Relaxed structures from a DFT study of Al(C2H5)3 adsorbed on Al/Sc-terminated Al3Sc(111) precovered with 6.9 Br per nm²

They can include metastable forms and reference structures, such as a clean host or a free molecule. Learned potentials proposed many of the starting structures, and made any amorphous part.

A slab (Al49Br8C6H15Sc16), relaxed in rev-vdW-DF2 with the first 32 atoms held:
94
Lattice="11.5808 0 0 -5.7904 10.0292 0 0 0 27.5" pbc="T T F"
Sc 0 0 6
Al 2.895 0 6
Sc 5.79 0 6
Al 8.686 0 6
Al -1.448 2.507 6
Al 1.448 2.507 6
Al 4.343 2.507 6
Al 7.238 2.507 6
Sc -2.895 5.015 6
Al 0 5.015 6
Sc 2.895 5.015 6
Al 5.79 5.015 6
Al -4.343 7.522 6
Al -1.448 7.522 6
Al 1.448 7.522 6
Al 4.343 7.522 6
Al 1.448 0.836 8.364
Al 4.343 0.836 8.364
Al 7.238 0.836 8.364
Al 10.133 0.836 8.364
Sc 0 3.343 8.364
Al 2.895 3.343 8.364
Sc 5.79 3.343 8.364
Al 8.686 3.343 8.364
Al -1.448 5.85 8.364
Al 1.448 5.85 8.364
Al 4.343 5.85 8.364
Al 7.238 5.85 8.364
Sc -2.895 8.358 8.364
Al 0 8.358 8.364
Sc 2.895 8.358 8.364
Al 5.79 8.358 8.364
Sc 8.71 1.666 10.685
Al -1.447 4.202 10.738
Al 1.452 4.182 10.684
Al 4.325 4.182 10.665
Al -2.888 6.691 10.73
Al 2.892 6.669 10.679
Al -1.439 9.199 10.702
Al 0.013 1.681 10.792
Sc 2.901 1.683 10.812
Al 5.789 1.652 10.763
Al 7.245 4.187 10.752
Sc 0.003 6.684 10.844
Sc 5.778 6.668 10.796
Al -4.348 9.199 10.78
Al 1.431 9.178 10.765
Al 4.364 9.194 10.764
Al 7.231 2.509 12.927
Al 2.867 9.996 13.011
Al -1.447 2.585 13.059
Al 1.397 2.6 13.135
Al 4.385 2.577 13.131
Al 5.743 4.924 13.129
Sc 2.89 5.008 13.076
Al 4.232 7.518 13.097
Al -4.31 7.56 13.053
Al -1.558 7.586 13.111
Al -2.893 9.946 13.092
Sc 11.536 0.023 13.243
Al 0.028 4.935 13.191
Sc 8.646 5.019 13.192
Al 1.52 7.508 13.198
Sc -0.008 10.02 13.236
Br 1.658 1.042 15.195
Br 9.724 1.1 15.187
Br -1.277 5.874 15.226
Br 5.681 8.061 15.185
Br 5.118 1.591 15.316
Br 6.988 4.787 15.328
Br 0.994 8.583 15.374
Br 3.039 5.011 15.631
H 0.338 3.516 16.603
H 3.218 7.745 17.271
H 3.247 2.288 17.747
C 0.045 3.613 17.664
H -1.058 3.675 17.688
H 5.568 3.418 17.827
H 0.41 5.758 17.839
H 0.325 2.666 18.154
C 0.732 4.818 18.324
Al 2.719 4.73 18.367
C 3.27 7.692 18.371
H 4.829 6.174 18.458
C 3.561 2.942 18.582
C 5.092 2.95 18.704
H 2.252 7.885 18.745
H 3.902 8.533 18.705
H 5.52 1.937 18.801
C 3.801 6.328 18.836
H 0.389 4.908 19.373
H 3.117 2.475 19.483
H 5.422 3.525 19.583
H 3.906 6.328 19.939

A slab (Al49Br8C6H15Sc16), relaxed in rev-vdW-DF2 with the first 32 atoms held:
94
Lattice="11.5808 0 0 -5.7904 10.0292 0 0 0 27.5" pbc="T T F"
Sc 0 0 6
Al 2.895 0 6
Sc 5.79 0 6
Al 8.686 0 6
Al -1.448 2.507 6
Al 1.448 2.507 6
Al 4.343 2.507 6
Al 7.238 2.507 6
Sc -2.895 5.015 6
Al 0 5.015 6
Sc 2.895 5.015 6
Al 5.79 5.015 6
Al -4.343 7.522 6
Al -1.448 7.522 6
Al 1.448 7.522 6
Al 4.343 7.522 6
Al 1.448 0.836 8.364
Al 4.343 0.836 8.364
Al 7.238 0.836 8.364
Al 10.133 0.836 8.364
Sc 0 3.343 8.364
Al 2.895 3.343 8.364
Sc 5.79 3.343 8.364
Al 8.686 3.343 8.364
Al -1.448 5.85 8.364
Al 1.448 5.85 8.364
Al 4.343 5.85 8.364
Al 7.238 5.85 8.364
Sc -2.895 8.358 8.364
Al 0 8.358 8.364
Sc 2.895 8.358 8.364
Al 5.79 8.358 8.364
Sc 8.71 1.656 10.676
Al 1.462 4.184 10.68
Al 4.334 4.184 10.667
Al -2.889 6.687 10.717
Al 2.898 6.671 10.681
Al -1.446 9.189 10.716
Al 5.791 1.649 10.768
Al 0.016 1.661 10.773
Sc 2.905 1.69 10.804
Al -1.442 4.204 10.76
Al 7.257 4.19 10.765
Sc 0.011 6.68 10.847
Sc 5.78 6.668 10.803
Al -4.34 9.191 10.78
Al 1.429 9.175 10.76
Al 4.361 9.184 10.772
Al 7.241 2.507 12.924
Al -1.436 2.559 13.018
Al -1.572 7.594 13.044
Al 2.859 9.989 13.015
Al 1.393 2.6 13.113
Al 4.401 2.576 13.132
Al 5.757 4.929 13.134
Sc 2.905 5.006 13.075
Al 4.235 7.518 13.113
Al -4.293 7.556 13.074
Al -2.898 9.967 13.073
Sc 11.543 0.023 13.241
Al 0.047 4.949 13.213
Sc -2.898 5.026 13.25
Al 1.528 7.509 13.22
Sc -0.009 10.019 13.251
Br 1.648 1.067 15.192
Br 9.704 1.081 15.18
Br 5.708 8.074 15.185
Br 5.117 1.586 15.327
Br 6.966 4.82 15.338
Br -1.157 5.259 15.359
Br 0.703 8.414 15.377
Br 2.982 4.919 15.624
H 3.152 7.78 17.103
H 0.536 3.271 17.174
H 5.843 3.464 17.768
H 3.517 2.369 17.922
H 0.615 5.712 17.973
H 5.045 6.355 18.071
C 0.334 3.56 18.219
C 3.417 7.803 18.174
H -0.763 3.603 18.333
H 4.058 8.689 18.329
Al 3.007 4.839 18.418
C 1.027 4.884 18.579
C 4.089 6.495 18.612
C 3.888 3.078 18.687
C 5.423 3.081 18.711
H 2.479 7.984 18.724
H 5.851 2.076 18.87
H 0.692 2.731 18.85
H 5.813 3.728 19.513
H 3.501 2.676 19.644
H 0.788 5.153 19.627
H 4.381 6.566 19.678

A slab (Al49Br8C6H15Sc16), relaxed in rev-vdW-DF2 with the first 32 atoms held:
94
Lattice="11.5808 0 0 -5.7904 10.0292 0 0 0 27.5" pbc="T T F"
Sc 0 0 6
Al 2.895 0 6
Sc 5.79 0 6
Al 8.686 0 6
Al -1.448 2.507 6
Al 1.448 2.507 6
Al 4.343 2.507 6
Al 7.238 2.507 6
Sc -2.895 5.015 6
Al 0 5.015 6
Sc 2.895 5.015 6
Al 5.79 5.015 6
Al -4.343 7.522 6
Al -1.448 7.522 6
Al 1.448 7.522 6
Al 4.343 7.522 6
Al 1.448 0.836 8.364
Al 4.343 0.836 8.364
Al 7.238 0.836 8.364
Al 10.133 0.836 8.364
Sc 0 3.343 8.364
Al 2.895 3.343 8.364
Sc 5.79 3.343 8.364
Al 8.686 3.343 8.364
Al -1.448 5.85 8.364
Al 1.448 5.85 8.364
Al 4.343 5.85 8.364
Al 7.238 5.85 8.364
Sc -2.895 8.358 8.364
Al 0 8.358 8.364
Sc 2.895 8.358 8.364
Al 5.79 8.358 8.364
Sc 2.861 1.654 10.677
Al -1.47 4.183 10.684
Al 7.242 4.178 10.673
Al -2.9 6.666 10.686
Al 2.881 6.687 10.716
Al 1.433 9.189 10.712
Al 5.784 1.647 10.768
Al -0.026 1.66 10.77
Sc 8.67 1.687 10.798
Al 1.434 4.202 10.762
Al 4.313 4.19 10.761
Sc 5.792 6.668 10.797
Al -4.372 9.181 10.764
Al -1.435 9.173 10.772
Al 4.332 9.19 10.78
Sc -0.02 6.677 10.852
Al 4.33 2.508 12.921
Al 1.417 2.559 13.016
Al -2.879 9.986 13.006
Al -1.41 2.596 13.111
Al 7.167 2.571 13.129
Al 5.807 4.923 13.127
Sc 8.664 5.005 13.09
Al -4.247 7.521 13.106
Al 4.278 7.547 13.057
Al 1.558 7.597 13.057
Al 2.877 9.966 13.071
Sc 0.028 0.014 13.23
Al -0.07 4.948 13.227
Sc 2.882 5.024 13.247
Al -1.534 7.497 13.221
Sc -0.009 10.018 13.265
Br 9.879 0.999 15.163
Br 1.838 1.098 15.169
Br 5.878 8.064 15.182
Br 6.446 1.6 15.341
Br 4.588 4.816 15.323
Br 1.137 5.275 15.369
Br -0.835 8.458 15.392
Br 8.606 5.009 15.647
H -0.521 3.269 16.954
H -0.452 6.305 17.722
H 6.112 3.802 17.786
H 5.914 6.378 17.769
H 8.923 2.154 17.87
H -0.149 1.902 18.023
C -0.614 2.903 17.99
H -2.841 7.119 18.261
Al 8.472 4.593 18.433
C 9.504 2.893 18.454
H 0.007 3.567 18.611
C 6.499 4.435 18.606
H 4.639 5.627 18.747
C 5.732 5.764 18.666
C -0.799 6.536 18.742
C -2.318 6.361 18.876
H -0.468 7.564 18.971
H -0.252 5.864 19.422
H 9.453 2.52 19.497
H 6.301 3.849 19.525
H 6.045 6.371 19.529
H -2.628 6.59 19.915

A slab (Al49Br8C6H15Sc16), relaxed in rev-vdW-DF2 with the first 32 atoms held:
94
Lattice="11.5808 0 0 -5.7904 10.0292 0 0 0 27.5" pbc="T T F"
Sc 0 0 6
Al 2.895 0 6
Sc 5.79 0 6
Al 8.686 0 6
Al -1.448 2.507 6
Al 1.448 2.507 6
Al 4.343 2.507 6
Al 7.238 2.507 6
Sc -2.895 5.015 6
Al 0 5.015 6
Sc 2.895 5.015 6
Al 5.79 5.015 6
Al -4.343 7.522 6
Al -1.448 7.522 6
Al 1.448 7.522 6
Al 4.343 7.522 6
Al 1.448 0.836 8.364
Al 4.343 0.836 8.364
Al 7.238 0.836 8.364
Al 10.133 0.836 8.364
Sc 0 3.343 8.364
Al 2.895 3.343 8.364
Sc 5.79 3.343 8.364
Al 8.686 3.343 8.364
Al -1.448 5.85 8.364
Al 1.448 5.85 8.364
Al 4.343 5.85 8.364
Al 7.238 5.85 8.364
Sc -2.895 8.358 8.364
Al 0 8.358 8.364
Sc 2.895 8.358 8.364
Al 5.79 8.358 8.364
Al 0.008 1.649 10.69
Al -1.466 4.21 10.727
Al 4.311 4.178 10.72
Al 7.261 4.183 10.688
Al 2.904 6.666 10.684
Al -4.374 9.192 10.726
Al -1.429 9.193 10.693
Al 1.429 9.224 10.727
Sc 2.889 1.647 10.787
Al 5.776 1.685 10.781
Sc 8.703 1.69 10.784
Al 1.425 4.181 10.774
Al -2.906 6.697 10.773
Sc 0.021 6.703 10.777
Sc 5.785 6.663 10.778
Al 4.324 9.202 10.774
Al -1.351 2.614 13.042
Al 5.754 4.877 13.036
Al 1.544 7.623 13.041
Al 8.602 0.018 13.14
Al 1.399 2.539 13.11
Al 7.186 2.532 13.111
Al 4.287 2.571 13.14
Al -0.093 5.042 13.142
Sc 2.84 5.043 13.131
Al -1.502 7.54 13.1
Al 4.292 7.557 13.094
Al 7.18 7.59 13.136
Al -2.933 9.89 13.052
Sc 5.737 0.031 13.16
Sc 11.525 0.031 13.155
Sc 8.627 5.05 13.169
Br 1.617 0.865 15.195
Br 8.786 3.19 15.208
Br 4.513 5.843 15.161
Br 0.143 8.202 15.199
Br 5.151 1.668 15.332
Br 1.158 4.711 15.307
Br 4.03 9.75 15.331
Br -3.58 6.676 15.381
H -1.168 5.894 17.035
H -2.172 8.962 17.092
H 4.5 7.501 17.69
H -4.67 9.014 17.698
H 5.521 5.115 17.849
H 3.225 0.326 18.114
C -1.168 5.74 18.126
C -2.539 9.252 18.09
H 8.695 4.406 18.225
H -0.424 4.954 18.339
Al 7.505 6.644 18.401
C -3.904 8.62 18.395
C -2.568 5.38 18.644
C 5.683 5.894 18.618
H -0.792 6.672 18.576
C 4.522 6.902 18.615
H 3.535 6.418 18.708
H -1.772 8.933 18.813
H 4.611 7.619 19.446
H -4.255 8.956 19.392
H 5.682 5.33 19.572
H -2.519 5.201 19.737
